{"formula": "Zr₄Hf₅Sc₂", "sg": "C2/m", "xc": "r²SCAN", "nearest neighbours (Sc–Hf) [Å]": 3.11, "nearest neighbours (Hf–Zr) [Å]": 3.13, "nearest neighbours (Zr–Zr) [Å]": 3.16}
{"formula": "Mg₂Sr₆N", "sg": "Fm3̄m", "xc": "r²SCAN", "nearest neighbours (Sr–N) [Å]": 2.60, "nearest neighbours (Sr–Mg) [Å]": 3.91}
{"formula": "Hf₂YbH₇", "sg": "I4mm", "xc": "r²SCAN", "nearest neighbours (Hf–H) [Å]": 1.97, "nearest neighbours (H–H) [Å]": 2.10, "nearest neighbours (Yb–H) [Å]": 2.26}
{"formula": "Cd₂CN₂F₂", "sg": "C2/m", "xc": "r²SCAN", "nearest neighbours (C–N) [Å]": 1.23, "nearest neighbours (Cd–F) [Å]": 2.22}
{"formula": "BiCa₂SbO₆", "sg": "R3", "xc": "r²SCAN", "nearest neighbours (Sb–O) [Å]": 1.97, "nearest neighbours (Bi–O) [Å]": 2.24, "nearest neighbours (Ca–O) [Å]": 2.31}
{"formula": "CuY₂Ge₂O₈", "sg": "Cm", "xc": "r²SCAN", "nearest neighbours (Ge–O) [Å]": 1.75, "nearest neighbours (Cu–O) [Å]": 1.88, "nearest neighbours (Y–O) [Å]": 2.23}
{"formula": "HfNb6Cl18", "sg": "R-3", "xc": "r2SCAN+rVV10", "nearest neighbours (Nb–Cl) [Å]": 2.45, "nearest neighbours (Hf–Cl) [Å]": 2.46}
{"formula": "C18H15N3O4", "sg": "P-1", "xc": "r2SCAN+rVV10", "nearest neighbours (C–H) [Å]": 1.08, "nearest neighbours (C–O) [Å]": 1.21, "nearest neighbours (N–N) [Å]": 1.29, "nearest neighbours (C–N) [Å]": 1.36, "nearest neighbours (C–C) [Å]": 1.38}
{"formula": "NpPaNaSe₄", "sg": "Imma", "xc": "r2SCAN+rVV10", "nearest neighbours (Na–Se) [Å]": 2.83, "nearest neighbours (Pa–Se) [Å]": 2.85, "nearest neighbours (Np–Se) [Å]": 2.93}
{"formula": "Al₆Ga₃Ag₂", "sg": "R3̄m", "xc": "r²SCAN", "nearest neighbours (Ag–Al) [Å]": 2.78, "nearest neighbours (Ga–Al) [Å]": 2.80}
{"formula": "Mn₂CaC₂", "sg": "Fddd", "xc": "r²SCAN", "nearest neighbours (Mn–C) [Å]": 1.95, "nearest neighbours (Ca–C) [Å]": 2.69}
{"formula": "Ir₂Y₃", "sg": "R3̄", "xc": "r²SCAN", "nearest neighbours (Y–Ir) [Å]": 2.81}
{"formula": "CuNb4Se8", "sg": "C2/m", "xc": "r2SCAN+rVV10", "nearest neighbours (Cu–Se) [Å]": 2.52, "nearest neighbours (Nb–Se) [Å]": 2.57}
{"formula": "CrCu₃Rb₂F₁₂", "sg": "C2/m", "xc": "r2SCAN+U", "nearest neighbours (Cr–F) [Å]": 1.89, "nearest neighbours (Cu–F) [Å]": 1.89, "nearest neighbours (Rb–F) [Å]": 2.89}
{"formula": "AuRhBaSb₂", "sg": "P4/nmm", "xc": "r2SCAN+rVV10", "nearest neighbours (Rh–Sb) [Å]": 2.62, "nearest neighbours (Au–Sb) [Å]": 2.85, "nearest neighbours (Ba–Sb) [Å]": 3.54}
{"formula": "Ti₂Mn₂RbO₇", "sg": "Imm2", "xc": "r2SCAN+U", "nearest neighbours (Ti–O) [Å]": 1.76, "nearest neighbours (Mn–O) [Å]": 1.99, "nearest neighbours (Rb–O) [Å]": 2.91}
{"formula": "MgV2O4", "sg": "C2/c", "xc": "r2SCAN+U", "nearest neighbours (V–O) [Å]": 1.90, "nearest neighbours (Mg–O) [Å]": 2.06}
{"formula": "Ni₅Cr₃", "sg": "Cmmm", "xc": "r²SCAN", "nearest neighbours (Cr–Ni) [Å]": 2.50, "nearest neighbours (Ni–Ni) [Å]": 2.51, "nearest neighbours (Cr–Cr) [Å]": 2.52}
{"formula": "Al₁₃Pt₉Sr₄", "sg": "P6̄m2", "xc": "r²SCAN", "nearest neighbours (Pt–Al) [Å]": 2.49, "nearest neighbours (Sr–Pt) [Å]": 3.22}
{"formula": "Al₂VTi", "sg": "P4/mmm", "xc": "r²SCAN", "nearest neighbours (Al–Al) [Å]": 2.78, "nearest neighbours (Ti–V) [Å]": 2.78}
{"formula": "HfTiMoCu", "sg": "P4mm", "xc": "r²SCAN", "nearest neighbours (Ti–Mo) [Å]": 2.69, "nearest neighbours (Ti–Cu) [Å]": 2.76, "nearest neighbours (Hf–Cu) [Å]": 2.81}
{"formula": "ZnNiPdF6", "sg": "P-31c", "xc": "r2SCAN+U", "nearest neighbours (Ni–F) [Å]": 2.00, "nearest neighbours (Zn–F) [Å]": 2.03, "nearest neighbours (Pd–F) [Å]": 2.19}
{"formula": "NiMgF₄", "sg": "Cmmm", "xc": "r2SCAN+U", "nearest neighbours (Mg–F) [Å]": 1.98, "nearest neighbours (Ni–F) [Å]": 2.00}
{"formula": "Zn₂AgCaF₈", "sg": "I4̄m2", "xc": "r²SCAN", "nearest neighbours (Zn–F) [Å]": 1.88, "nearest neighbours (Ag–F) [Å]": 2.20, "nearest neighbours (Ca–F) [Å]": 2.20}